Computed values

Compound & Space group & System & Theory & Result \\
\hline
Y2Fe4SnSi3 & Amm2, #38 & - & r²SCAN & density of states within about 0.2 eV of the Fermi level 0.415 states/eV per atom; spin polarisation near the Fermi level -19.93 %; largest spin moment on one atom 2.670 μB \\
cubic perovskite BaNbO3 & Pm-3m, #221 & - & LDA & formation energy -3.3 eV/atom \\
epsilon-TaN & P-62m, #189 & - & GGA-PBEsol & lowest optical phonon at the zone centre (negative if imaginary) 148.1 cm⁻¹ \\
In4PbS3 & I4/mmm & - & HSE & formation energy -0.3 eV/atom \\
Ge3Si5 & R3m, #160 & -0.8% uniaxial strain along [0001] & HSE & mean transverse strain 0.131 % \\
LaPdPb2Si & I4mm, #107 & - & PET-MAD-S 1.6 (machine-learned potential) & lowest optical phonon at the zone centre (negative if imaginary) 53.84 cm⁻¹ \\
gamma-P3N5 & Imm2, #44 & at 16 GPa & GGA-PBEsol & lowest optical phonon at the zone centre (negative if imaginary) 278.0 cm⁻¹; mean lattice thermal conductivity at 300 K 113.2 W/(m K); mean lattice thermal conductivity at 300 K with a single isotope of each element 113.5 W/(m K) \\
TiSiO4 & I-4m2 & - & GGA-PBEsol & shear modulus (Hill average) 95.48 GPa; Young's modulus (Hill average) 250.2 GPa; elastic constant C11 396.4 GPa; elastic constant C12 128.2 GPa; elastic constant C13 155.7 GPa \\
AlIn3O6 & R3, #146 & - & GGA-PBEsol & electron effective mass 0.21 m_e \\
NaLiCdO2 & P3m1, #156 & -3% biaxial strain in the (11-20) plane & GGA-PBEsol & energy relative to the unstrained cell 8.908 meV/atom; mean in-plane stress, positive in tension -3.997 GPa \\
Ca2AlTaO6 & Fm-3m, #225 & - & r²SCAN+D3(BJ) & lowest optical phonon at the zone centre (negative if imaginary) -199.9 cm⁻¹; mean electronic relative permittivity 4.026; long-wavelength refractive index (mean over directions) 2.006; birefringence (extraordinary less ordinary index) 0.000 \\
Ca6TiS8 & Fm-3m, #225 & - & GGA-PBEsol & volume 23 Å³/atom \\